Calculated properties

- the reaction Ru(Me-amd)2(CO)2(g) + 2 H2(g) → Ru(s) + 2 CH3CHNCH3(g) + C2H2(g) + 2 CO(g) + 2 NH3(g), Me-amd: N,N'-dimethylacetamidinate: r2SCAN+rVV10//rev-vdW-DF2 (remark: this method missed its lab check, putting depositions too far uphill) ΔE_elec of reaction 3.94 eV, reaction free energy ΔG(T = 200 °C, pi = 1 bar for each gas) 0.85 eV, reaction free energy ΔG(T = 300 °C, pi = 1 bar for each gas) 0.21 eV, reaction free energy ΔG(T = 400 °C, pi = 1 bar for each gas) -0.41 eV
- conversion of gaseous IrH(PF3)4 + 1/4 CH3CH2OH into solid iridium and the gaseous by-products 4 PF3 + 1/2 CH4 + 1/4 H2O: optB88-vdW//rev-vdW-DF2 (remark: this method missed its lab check, putting depositions too far uphill) ΔE_elec of reaction 1.57 eV, reaction free energy ΔG(T = 200 °C, pi = 1 bar for each gas) -1.28 eV, reaction free energy ΔG(T = 300 °C, pi = 1 bar for each gas) -1.83 eV, reaction free energy ΔG(T = 400 °C, pi = 1 bar for each gas) -2.36 eV
- reaction MoF5(g) + 5/2 HCHO(g) → Mo(s) + 5/2 CO(g) + 5 HF(g), per Mo atom deposited: RPBE//rev-vdW-DF2 (remark: this method missed its lab check, putting depositions too far uphill) ΔE_elec of reaction 1.54 eV, reaction free energy ΔG(T = 200 °C, pi = 1 bar for each gas) -1.01 eV, reaction free energy ΔG(T = 300 °C, pi = 1 bar for each gas) -1.51 eV, reaction free energy ΔG(T = 400 °C, pi = 1 bar for each gas) -2.02 eV
- reaction Rh(CH2CHCH2)(CO)2(g) + 6 HCOOH(g) → Rh(s) + 11 CO(g) + 11/2 H2(g) + 3 H2O(g): RPBE//rev-vdW-DF2 (remark: this method missed its lab check, putting depositions too far uphill) ΔE_elec of reaction 9.37 eV, reaction free energy ΔG(T = 200 °C, pi = 1 bar for each gas) -0.57 eV, reaction free energy ΔG(T = 300 °C, pi = 1 bar for each gas) -2.29 eV, reaction free energy ΔG(T = 400 °C, pi = 1 bar for each gas) -4.01 eV
- reaction Ni(CO)4(gas) + 2 SiH3N(CH3)2(gas) ⟶ NiSi2(solid) + 2 CH3NCH2(gas) + 4 CO(gas) + 4 H2(gas): r2SCAN+rVV10//rev-vdW-DF2 (remark: this method missed its lab check, putting depositions too far uphill) ΔE_elec of reaction 4.80 eV, reaction free energy ΔG(T = 200 °C, pi = 1 bar for each gas) -0.09 eV, reaction free energy ΔG(T = 300 °C, pi = 1 bar for each gas) -0.97 eV, reaction free energy ΔG(T = 400 °C, pi = 1 bar for each gas) -1.85 eV
- reaction Co(iPr-amd)2(g) + Al(CH3)3(g) → CoAl(s) + 2 CH3CN(g) + 13/2 C2H4(g) + 2 HCN(g) + 9/2 H2(g), iPr-amd: N,N'-diisopropylacetamidinate: r2SCAN+rVV10//rev-vdW-DF2 (remark: this method missed its lab check, putting depositions too far uphill) ΔE_elec of reaction 12.02 eV, reaction free energy ΔG(T = 200 °C, pi = 1 bar for each gas) 1.31 eV, reaction free energy ΔG(T = 300 °C, pi = 1 bar for each gas) -0.57 eV, reaction free energy ΔG(T = 400 °C, pi = 1 bar for each gas) -2.45 eV
- 1:2:2 reaction of gaseous Mo(PF3)6, SiHCl3 and H2 yielding one formula unit of solid MoSi2 plus 6 PF3(g) and 6 HCl(g): RPBE//rev-vdW-DF2 (remark: this method missed its lab check, putting depositions too far uphill) ΔE_elec of reaction 4.73 eV, reaction free energy ΔG(T = 200 °C, pi = 1 bar for each gas) -0.95 eV, reaction free energy ΔG(T = 300 °C, pi = 1 bar for each gas) -2.04 eV, reaction free energy ΔG(T = 400 °C, pi = 1 bar for each gas) -3.11 eV